Calculated properties

Task: estimate the MACE-MPA-0 (machine-learned potential) result for the (010) surface of Pb5SSe2Te2 [Imm2] (9.3 Å film).
Answer: E_surf 0.2 J m-2

Task: estimate the vdW-DF-C09 result for neutral antisite silver on the arsenic sublattice (site 2 of 2) in barium silver arsenide (Ba8AgAs5) [I-4] (28-atom cell) (remark: doubtful: the moment doesn't fit the electron count, so bands are partly filled on this k-mesh).
Answer: total magnetic moment per cell 1.669 μ_B and largest local magnetic moment (spin contribution) 0.167 μ_B

Q: What does HSE06 give for the Ru-Co-Cu compound RuCo2Cu [I-4m2]?
A: The net spin moment is 1.5 μ_B/atom.

Task: estimate the r2SCAN result for a neutral tantalum monovacancy (4-fold site) in KTO [C2/c] (40-atom cell).
Answer: mean radial shift ⟨Δr⟩ of the defect's first neighbours (negative if inward) -0.070 Å and maximum displacement of a host atom from its unrelaxed position 0.885 Å

Q: What does PBEsol+SOC give for the (111) surface of L12 Pt3In [Pm-3m] (6.9 Å film)?
A: The E_vac − EF is 5.1 eV.

Q: What does LDA give for a film, in (11-20) orientation, of Ge4C (about 7 Å thick ({110} on the underlying cubic axes), with Si for the outermost Ge)?
A: The density of states N(E) averaged over approximately EF ± 0.2 eV is 0.368 states/eV per atom.

Task: estimate the GW (G0W0@PBE) result for the (010) surface of AgHgSI [P212121] (3.8 Å film).
Answer: calculated band gap 4.2 eV

Task: estimate the HSE06 result for a substitutional boron impurity at the phosphorus site (9-fold site) in manganese ruthenium zinc phosphide (Mn3Ru3ZnP4) [P-6m2] (1 in 12).
Answer: total magnetic moment per cell 31 μ_B and largest local magnetic moment (spin contribution) 3.678 μ_B

Q: What does PET-OMat-S+D3(BJ) (machine-learned potential) give for the (010) surface of calcium magnesium sulfide (Ca2MgS3) [Immm] (13.8 Å film)?
A: The E_surf is 0.6 J m-2.

Q: What does HSEsol+SOC give for Ca3Pd4Bi2 [C2/m]?
A: The calculated band gap is 0.0 eV.

Q: What does PBEsol give for the (010) surface of Sc4ZrN5 [Immm] (8.9 Å film)?
A: The E_surf is 1.4 J m-2.

Task: estimate the PBEsol result for a substitutional molybdenum impurity at the manganese site (14-fold site) in Ti-Mn-Ir-Al compound TiMn3Ir2Al2 [P-4m2] (1 in 12) (remark: doubtful).
Answer: density of states N(E) averaged over approximately EF ± 0.4 eV 0.611 states/eV per atom, electron spin polarization in an energy window around EF 69.15 %, total magnetic moment per cell 3.304 μ_B and largest local magnetic moment (spin contribution) 2.812 μ_B

Q: What does r2SCAN give for a substitutional phosphorus impurity at the oxygen site (1-fold site) in bismuth titanium oxide (Bi2TiO5) [Cmc21] (1 in 20)?
A: The total magnetic moment per cell is 1 μ_B and the largest local magnetic moment (spin contribution) is 0.453 μ_B.

Task: estimate the r2SCAN result for a substitutional osmium impurity at the iron site (next to 3 Co, 7 Fe and 4 Ga) in Fe-Co-Ga compound Fe4CoGa2 [R-3m] (1 in 16) (remark: doubtful).
Answer: total magnetic moment per cell 44.03 μ_B

Task: estimate the HSE06 result for the (001) surface of scandium nickel arsenide (ScNi4As2) [P42/mnm] (5.6 Å film).
Answer: E_vac − EF 4.4 eV

Q: What does HSE06 give for the (100) surface of KHBr2 [I4/mcm] (7.3 Å film)?
A: The E_vac − E_VBM is 7.6 eV.